DFT results

When $\mathrm{P_{Hg}}$ in zinc blende mercury selenide (1-in-16 replacement) is calculated with mBEEF (remark: doubtful: it includes the strain energy of another functional's geometry), the energy of substitution is 2.73 eV.
We ran PBEsol on Er substituting for Hf in HfO2 (P42/nmc) (1 in 8) and found that its energy of substitution is 2.32 eV.
We ran HSE06 on $\mathrm{Li_{Ta}}$ in trirutile VTa$_{2}$O$_{6}$ (1-in-8 replacement) (remark: not the ground state; doubtful: it includes the strain energy of another functional's geometry) and found that its energy of substitution is 1.40 eV.
When N substituting for S (site 2 of 2) in Pt3S2Se2Te2 (P3m1) (1 in 8) is calculated with HSE06+D3(BJ) (remark: doubtful: it includes the strain energy of another functional's geometry), the energy of substitution is 3.75 eV.
When $\mathrm{Cr_{Ni}}$ in CaF2-type nickel disilicide (1-in-16 replacement) is calculated with HSE06 (remark: doubtful), the energy of substitution is 1.09 eV.
We ran r2SCAN on $\mathrm{Si_{As}}$ in BaSbAs (#156) (1-in-9 replacement) and found that its energy of substitution is 1.00 eV.
We ran PET-OMat-S (machine-learned potential) on $\mathrm{As_{Co}}$ in CoTa$_{2}$ (#140) (1-in-8 replacement) and found that its energy of substitution is -0.64 eV.
We ran HSE06+D3(BJ) on $\mathrm{N_{O}}$ in OsOCl$_{2}$ (#71) (1-in-9 replacement) (remark: doubtful) and found that its energy of substitution is 1.60 eV.
We ran BEEF-vdW on $\mathrm{P_{N}}$ in Ir$_{2}$LaB$_{2}$N (#139) (1-in-5 replacement) and found that its energy of substitution is 1.78 eV.
When Hf substituting for Zr in Zr2CuAl5 (Pbam) (1 in 8) is calculated with r2SCAN+SOC, the energy of substitution is 0.35 eV.
We ran SevenNet-0 (machine-learned potential) on $\mathrm{Pb_{Ba}}$ in ReZnBa$_{2}$O$_{6}$ (#225) (1-in-8 replacement) and found that its energy of substitution is 4.20 eV.
When $\mathrm{Cd_{Ga}}$ in GaRhMg$_{4}$ (#140) (1-in-4 replacement) is calculated with r2SCAN (remark: doubtful), the energy of substitution is 0.43 eV.